First-principles data

When Ba1 La2 O5 Pd1 (P4/mbm) is calculated with GW (G₀W₀@r²SCAN), the calculated minimum vertical gap between the valence and conduction bands is 4.33 eV, the quasiparticle weight at the valence band maximum is 0.75, the CBM quasiparticle weight Z is 0.76, the calculated band gap with SOC is 4.31 eV and the calculated SOC-corrected minimum direct gap is 4.31 eV. When O6 Rh1 Sc1 Sr3 (R3̄c) is calculated with DFT (r2SCAN), the shear modulus of elasticity is 69.9 GPa, the Young modulus is 177 GPa, the ν is 0.26, the density is 5.64 g cm⁻³, the bulk modulus −V(∂P/∂V) is 124 GPa and the universal anisotropy index (5G_V/G_R + K_V/K_R − 6) is 0.25. When Mg1 Ni4 P2 (R3̄m) is calculated with DFT (r2SCAN), the plasma frequency ω_p is 5.16 eV, the square root of the mean-square Fermi velocity is 4.83 ×10⁵ m/s, the resistivity–mean free path product (ρλ) is 9.77 ×10⁻¹⁶ Ω m², the plasma frequency along the direction where it is lowest is 3.92 eV, the largest principal plasma frequency is 5.67 eV and the ρ_0λ along the best axis is 8.67 ×10⁻¹⁶ Ω m². When Na2 O7 Sr1 Ta2 (I4/mmm) is calculated with hybrid DFT (HSE06), the calculated minimum vertical gap between the valence and conduction bands is 4.08 eV, the calculated band gap with SOC is 3.61 eV and the calculated SOC-corrected minimum direct gap is 4.01 eV. When Ir2 Mg2 Si3 (C2/m) is calculated with DFT (r2SCAN), the C44 is 94.7 GPa, the C55 is 86.1 GPa, the C66 is 56.7 GPa, the C15 is 18.8 GPa, the C25 is -4.1 GPa and the C35 is 53.5 GPa. When Ag8 Cu1 (I4/mmm) is calculated with DFT (r2SCAN), the average volume per atom is 16.6 Å^3/atom. We ran r²SCAN+rVV10 on Cs3 O6 Rb1 Te2 (P3̄m1) and found that its E_form is -1.67 eV atom⁻¹. When Cl8 Hg2 Na1 Tl1 (P1̄) is calculated with r²SCAN + SOC, the spin splitting of the valence band is 0.00 meV, the k-linear spin-splitting coefficient of the valence band is 0.00 eV Å, the SOC-induced conduction-band spin splitting is 0.00 meV and the spin-splitting parameter α of the conduction band is 0.00 eV Å.